AuSnSb in F-43m; vdW-DF-cx; mean Fermi speed: 6.668 10⁵ m/s; Voigt–Reuss–Hill shear modulus: 10.24 GPa; Young's modulus (Voigt–Reuss–Hill average): 29.29 GPa; elastic stiffness coefficient c11: 96.76 GPa; elastic stiffness coefficient c12: 56.29 GPa; elastic stiffness coefficient c44: 6.25 GPa